Crystal; Symmetry; Case; Theory; DOS near E_F (about ±0.2 eV) [states/eV per atom]
In3NAsSb; P3m1; +0.5% uniaxial strain along [1-100]; HSE06; 0.141